Simulation summary

α-quartz O2Si, F_O–V_O complex, most stable geometry for each charge state | r2SCAN meta-GGA (remark: not checked against measurements) | transition level ε(+/0) measured from the VBM 4.08 eV | shift per unit pressure of the (+1/0) defect level measured from the valence band edge, ET − EV 87 meV/GPa | pressure dependence of the (+1/0) level depth below EC, d(EC − ET)/dP 6 meV/GPa